Task: estimate the r²SCAN+rVV10 shifted to the HSE06 gap result for C12H21CuN2Si in P-1, no. 2.
Answer: static refractive index n(0) 1.73, ε_∞ 2.99, refractive index n (λ = 589 nm) 1.77, double refraction at long wavelengths 0.206, optical anisotropy Δn (589 nm) 0.243 and Abbe number 24